formula; symmetry; system; method; remark; surface energy [J/m2]
F24P8PtRu; Cmm2; (110) slab; r²SCAN+rVV10; -; 0.10
Ge7O16Zr; I-4; (211) slab; r²SCAN; may be polar; 1.21